DFT results

DFT-PBEsol predicts that a Si_Sn× center in ordered Sn0.5Ge0.25Si0.25O2 (space group C2, #5) (24 atoms per supercell) has a mean outward shift of the defect site's first shell of neighbours of -0.320 Å and a largest shift of a host atom of 0.376 Å. DFT-PBEsol gives ordered Ta0.8Nb0.2C (space group C2/m, #12) a volume of 11 Å³ per atom.